DFT results

Crystal, Symmetry, Functional, E_f [eV atom⁻¹]
Ca2YZn6, P6/mmm, r2SCAN, -0.33